First-principles data

At the PBE+D3(BJ) level, a 2D sheet of rhombohedral BiSbSeTe<sub>2</sub> [R3m] (layer count 1) shows a formation energy of -0.13 eV/atom. According to DFT (r2SCAN), a (11-20)-oriented rhombohedral Ru<sub>2</sub>RhCo<sub>2</sub> surface [R3m] (t<sub>film</sub> = 6.5 Å) has a density of states within about 0.2 eV of the Fermi level of 1.243 states/eV per atom, a spin polarisation near the Fermi level of -8.77 % and a largest spin moment on one atom of 2.069 μB. At the DFT (LDA) level, a 2D sheet of hexagonal SnO<sub>2</sub> [P6<sub>3</sub>mc] (2 layers thick) (remark: doubtful) shows an electron affinity of 6.68 eV. Experiment gives SnO2 (P42/mnm) an electron affinity of 4.5 eV. At the PBE+D3(BJ) level, As on the S site (next to 3 Ta) in trigonal TaMoS<sub>2</sub>Se<sub>2</sub> [P3m1] (1 out of 8) shows a substitution energy of 2.29 eV. At the DFT (PBE) level, N on the O site (site 4 of 4) in rhombohedral ordered Cd<sub>0.25</sub>Zn<sub>0.75</sub>O [R3m] (25% N substitution) shows a lattice constant a of 3.300 Å, a lattice constant c of 33.59 Å, a mean distance from the doped site to its 4 nearest neighbours of 2.051 Å and a change in volume per atom of -1.324 %. According to PBE+D3(BJ), a 2D sheet of rhombohedral WSSe [R3m] (2 layers thick) (remark: doubtful) has an ionization potential of 4.32 eV. At the HSEsol level, a neutral Cl vacancy defect (5-fold site) in Li<sub>6</sub>MgCl<sub>8</sub> Suzuki phase (30-site supercell) shows a calculated widest gap near the Fermi level of 4.124 eV, a calculated gap between filled and empty levels of 1.156 eV, a net spin moment of the cell of 1 μB and a largest spin moment on one atom of 0.061 μB. At the optB88-vdW level, a neutral Ta vacancy defect in tetragonal WTaO<sub>4</sub> [P-42<sub>1</sub>m] (24 atoms per supercell, pure elements as reference) (remark: doubtful: it includes the strain energy of another functional's geometry) shows a formation energy of 3.24 eV.